First-principles data

transition-state theory on RPBE with r²SCAN+rVV10's prefactor predicts that a single Sn adatom at a close-packed step of Ir(100) (remark: the same calculation in r2SCAN+rVV10 missed its lab check on barriers) has a hopping rate per path for step descent at 25 °C of 0.0016 s⁻¹, a hopping rate per path for step descent at 100 °C of 1.8 s⁻¹, a hopping rate per path for step descent at 250 °C of 5500 s⁻¹ and a hopping rate per path for step descent at 400 °C of 470000 s⁻¹.

transition-state theory on RPBE with PBEsol's prefactor gives a single Mn atom adsorbed at the B step edge (triangular microfacet) of Hf(0001) (remark: the same calculation in r2SCAN+rVV10 missed its lab check on barriers; functionals disagree on its spin) a hopping rate per path for step descent at 25 °C of 0.0033 s⁻¹, a hopping rate per path for step descent at 100 °C of 3.2 s⁻¹, a hopping rate per path for step descent at 250 °C of 7800 s⁻¹ and a hopping rate per path for step descent at 400 °C of 590000 s⁻¹.

transition-state theory on r²SCAN+rVV10 predicts that a single W adatom at an A step (with a square microfacet) of Os(0001) (remark: this method missed its lab check on barriers) has a hopping rate per path for step descent at 25 °C of 5.2e-10 s⁻¹, a hopping rate per path for step descent at 100 °C of 1.3e-05 s⁻¹, a hopping rate per path for step descent at 250 °C of 1.3 s⁻¹ and a hopping rate per path for step descent at 400 °C of 740 s⁻¹.

transition-state theory on r²SCAN+rVV10 with PBEsol's prefactor gives a single Ta adatom at an A step (with a square microfacet) of Rh(111) (remark: this method missed its lab check on barriers; the adatom is metastable, as it's lower once it enters or rearranges the surface; the slab's magnetism may be an artefact) a hopping rate per path for step descent at 25 °C of 9.4e-11 s⁻¹, a hopping rate per path for step descent at 100 °C of 2.9e-06 s⁻¹, a hopping rate per path for step descent at 250 °C of 0.39 s⁻¹ and a hopping rate per path for step descent at 400 °C of 270 s⁻¹.

transition-state theory on RPBE with r²SCAN+rVV10's prefactor predicts that a single Au adatom at an A step (with a square microfacet) of Re(0001) (remark: the same calculation in r2SCAN+rVV10 missed its lab check on barriers; only a scale, as the barrier is under 3 kT) has a hopping rate per path for step descent at 100 °C of 7.7e+10 s⁻¹, a hopping rate per path for step descent at 250 °C of 1.7e+11 s⁻¹ and a hopping rate per path for step descent at 400 °C of 2.6e+11 s⁻¹.

transition-state theory on PBEsol with r²SCAN+rVV10's prefactor gives a single Sb adatom at an A step (with a square microfacet) of Cu(111) (remark: the same calculation in r2SCAN+rVV10 missed its lab check on barriers) a hopping rate per path for step descent at 25 °C of 7.6 s⁻¹, a hopping rate per path for step descent at 100 °C of 1400 s⁻¹, a hopping rate per path for step descent at 250 °C of 530000 s⁻¹ and a hopping rate per path for step descent at 400 °C of 1.4e+07 s⁻¹.

transition-state theory on r²SCAN+rVV10 with PBEsol's prefactor predicts that a single Hf adatom at an A step (with a square microfacet) of Pd(111) (remark: this method missed its lab check on barriers; the adatom is metastable, as it's lower once it enters or rearranges the surface; the slab's magnetism may be an artefact) has a hopping rate per path for step descent at 25 °C of 5.1e-13 s⁻¹, a hopping rate per path for step descent at 100 °C of 4.4e-08 s⁻¹, a hopping rate per path for step descent at 250 °C of 0.019 s⁻¹ and a hopping rate per path for step descent at 400 °C of 25 s⁻¹.

transition-state theory on PBEsol with r²SCAN+rVV10's prefactor predicts that a single Ag adatom at an A step (with a square microfacet) of Al(111) (remark: the same calculation in r2SCAN+rVV10 missed its lab check on barriers) has a hopping rate per path for step descent at 25 °C of 6.6e+08 s⁻¹, a hopping rate per path for step descent at 100 °C of 3.1e+09 s⁻¹, a hopping rate per path for step descent at 250 °C of 1.9e+10 s⁻¹ and a hopping rate per path for step descent at 400 °C of 5e+10 s⁻¹.

transition-state theory on r²SCAN+rVV10 with PBEsol's prefactor gives a single Ni adatom at an A step (with a square microfacet) of Pt(111) (remark: this method missed its lab check on barriers; the slab's magnetism may be an artefact) a hopping rate per path for step descent at 25 °C of 9100 s⁻¹, a hopping rate per path for step descent at 100 °C of 470000 s⁻¹, a hopping rate per path for step descent at 250 °C of 4.3e+07 s⁻¹ and a hopping rate per path for step descent at 400 °C of 5.2e+08 s⁻¹.

transition-state theory on r²SCAN+rVV10 gives a single In atom adsorbed at the B step edge (triangular microfacet) of Au(111) (remark: this method missed its lab check on barriers) a hopping rate per path for step descent at 25 °C of 4.7e+08 s⁻¹, a hopping rate per path for step descent at 100 °C of 2.1e+09 s⁻¹, a hopping rate per path for step descent at 250 °C of 1.2e+10 s⁻¹ and a hopping rate per path for step descent at 400 °C of 3e+10 s⁻¹.

transition-state theory on r²SCAN+rVV10 with PBEsol's prefactor gives a single Mg atom adsorbed at the B step edge (triangular microfacet) of Ru(0001) (remark: this method missed its lab check on barriers; the slab's magnetism may be an artefact) a hopping rate per path for step descent at 25 °C of 23 s⁻¹, a hopping rate per path for step descent at 100 °C of 3900 s⁻¹, a hopping rate per path for step descent at 250 °C of 1.3e+06 s⁻¹ and a hopping rate per path for step descent at 400 °C of 3.4e+07 s⁻¹.

transition-state theory on PBEsol gives a lone Ir adatom at a step of V(110) whose edge runs along a close-packed row (remark: the same calculation in r2SCAN+rVV10 missed its lab check on barriers) a hopping rate per path for step descent at 25 °C of 1.1e-17 s⁻¹, a hopping rate per path for step descent at 100 °C of 7.7e-12 s⁻¹, a hopping rate per path for step descent at 250 °C of 3.6e-05 s⁻¹ and a hopping rate per path for step descent at 400 °C of 0.18 s⁻¹.

transition-state theory on PBEsol with r²SCAN+rVV10's prefactor predicts that a single Nb adatom at an A step (with a square microfacet) of Ag(111) (remark: the same calculation in r2SCAN+rVV10 missed its lab check on barriers; the adatom is metastable, as it's lower once it enters or rearranges the surface) has a hopping rate per path for step descent at 25 °C of 0.049 s⁻¹, a hopping rate per path for step descent at 100 °C of 26 s⁻¹, a hopping rate per path for step descent at 250 °C of 33000 s⁻¹ and a hopping rate per path for step descent at 400 °C of 1.7e+06 s⁻¹.